SbFeO₃ (No. 161), +0.5% biaxial strain in the (0001) plane; DFT-PBEsol; relative change in the (0001) interplanar spacing -0.131 %